First-principles data

amorphous In-Ga-Zn oxide (In:Ga:Zn = 10:1:1), O atom (bonded to 3 In and 1 Zn; 3.65 Å from the defect) at an O vacancy (charge +2; the missing O was bonded to 2 In and 1 Zn; nearest metals Zn at 1.9 Å, In at 2.2 Å, In at 2.3 Å, In at 3.2 Å and In at 3.5 Å)
functional: HSE06 on r2SCAN geometries
remark: such values missed their lab check; a learned potential made the glass; the sign means little, as η is near 1
¹⁷O C_Q: 2.05 MHz

copper (space group No. 225), ordered alloy with As substituting for 1 of 16 Cu atoms, neutral Cu15As cell of symmetry Im-3m
functional: PBEsol
mean lattice parameter ⟨a⟩ (host-cell basis): 3.592 Å